Calculated properties

Compound	Symmetry	System	Method	Remark	Result
SrSc3(BO3)4	R32	(01-12) surface, ending in half a plane of O over ScB, half a plane of O and O	DFT-r2SCAN	-	surface energy 0.94 J/m2
ZrSi₂	Cmcm	Ir at infinite dilution	DFT-r2SCAN	it replaces Si; with a chemical potential of -0.01 eV for the replaced atom	heat of solution from its element -0.03 eV
W3Mo	P2/m	(011) surface, ending in Mo over W	DFT-r2SCAN	-	work function 4.24 eV
CaAuSn	Imm2	(001) surface, ending in half a plane of Ca over 2 Au	DFT-r2SCAN	-	work function 3.11 eV
Sr₂RhTaO₆	I4/m	interstitial oxygen (Oᵢ)	r2SCAN with HSE06 band edges	further charges may be stable	zero phonon line (hole capture at charge -1) 1.61 eV; relaxation energy (hole capture at charge -1) 1.00 eV; emission peak if radiative (hole capture at charge -1) 0.60 eV; emission width at 300 K (hole capture at charge -1) 0.55 eV
Ho₂O₂S	P-3m1	(10-10) surface, terminated by a half-occupied layer of S over HoO, from the bulk band edges	DFT-r2SCAN	4f levels left out	ionization energy 6.29 eV
Nb₂O₂(Se₂O₅)(SeO₃)₂	Pc	interstitial hydrogen atom (Hᵢ)	r2SCAN with HSE06 band edges	-	transition level above valence band (+1/-1) 2.86 eV; transition level below conduction band (+1/-1) 0.85 eV
LiRuIn₂	Fm-3m	(111) surface, terminated by Li over In and, on the other side, terminated by In over Ru	DFT-r2SCAN	-	mean surface energy 0.97 J/m²; mean tensile surface stress averaged over directions 1.6 N/m
rock-salt CaTe	-	(210) surface, terminated by a half-occupied layer of CaTe over CaTe	r2SCAN+rVV10	-	surface energy 0.69 J/m2
Nb1.75Fe0.25O5	C2/c	random alloy	DFT-r2SCAN	-	volume 11.7 Å³/atom
hexagonal La₂O₃	-	zirconium replacing lanthanum next to nitrogen replacing oxygen (Zr_La–N_O)	DFT-r2SCAN	-	metastable transition level above valence band (+4/+3) 0.81 eV; metastable transition level above valence band (+3/+2) 1.33 eV; metastable transition level above valence band (+2/+1) 1.27 eV; metastable transition level above valence band (+1/0) 1.23 eV; metastable transition level above valence band (0/-1) 4.14 eV; metastable transition level above valence band (-1/-2) 4.19 eV
Dy₃InS₆	Pnnm	(110) surface, terminated by In₂S₃ (out of In₂S₄) over S and, on the other side, terminated by S (out of In₂S₄) over S	DFT-r2SCAN	-	mean surface energy 0.79 J/m²; filled surface states above valence top 0.76 eV; mean tensile surface stress averaged over directions 1.1 N/m